Crystal & Symmetry & Method & Remark & Mixing enthalpy with respect to F-43m InP and F-43m GaP [meV/atom] \\
\hline
In3GaP4 & #215 & GGA-PBE & - & 13.80 \\
CuAu-ordered InGaP2 & - & LDA & doubtful: it includes the strain energy of another functional's geometry & 25.21 \\